Simulation summary

| Compound | Space group | System | Method | Remark | Result |
|---|---|---|---|---|---|
| K2ThF6 | P-62m | O substituting for F (10-fold site), 5.56% O | PBEsol | doubtful | calculated largest energy gap near the Fermi level 4.660 eV |
| FePO4 | #20 | Al incorporated on the Fe sublattice, 1 in 4 | PBEsol+SOC | not the ground state | net spin magnetization integrated over the cell 14.99 μ_B; maximum local spin moment 3.956 μ_B; maximum absolute local orbital moment 0.015 μ_B |
| Co7Al | #225 | neutral Al vacancy, 32-atom cell | HSE06 | doubtful: the cells may be in different spin or electronic states, so their differences needn't come from the stated change | density of states within about 0.4 eV of the Fermi energy 0.344 states/eV per atom; near-EF spin polarization -32.95 %; net spin magnetization integrated over the cell 51.27 μ_B; maximum local spin moment 2.036 μ_B |
| YWO4 | Cmmm | - | PBEsol | - | elastic Debye temperature θD 448.5 K |
| Ge3Si8C | #156 | As incorporated on the Si sublattice (site 5 of 8), 1 in 32 | LDA | doubtful: it includes the strain energy of another functional's geometry | substitution energy E_sub 0.07 eV |
| In2Ga2Se3Te | #6 | sheet, 1 layer | HSE06+D3 | - | calculated energy band gap 2.23 eV |
| BaBi3 | #221 | - | r2SCAN+SOC | doubtful | ⟨vF⟩ 5.318 10⁵ m/s |
| Pt2AgSe3 | #164 | neutral Se antisite on the Pt site (6-fold site), 36-atom cell, from the pure elements | mBEEF | - | formation energy 1.63 eV |
| CaZnPb (11-20) | #186 | 11.8 Å film | r2SCAN+SOC | - | density of states within about 0.2 eV of the Fermi energy 0.210 states/eV per atom |
| In2Ga4TeS3Se2 | Cm | - | HSE06+D3(BJ) | - | calculated energy band gap 1.87 eV |
| HgZn4S5 | I-4 | neutral H interstitial, 30-atom cell, from the pure elements | PBEsol | - | formation energy 1.72 eV |
| MgYZn | #189 | - | r2SCAN+rVV10 | - | density of states within about 0.4 eV of the Fermi energy 0.664 states/eV per atom |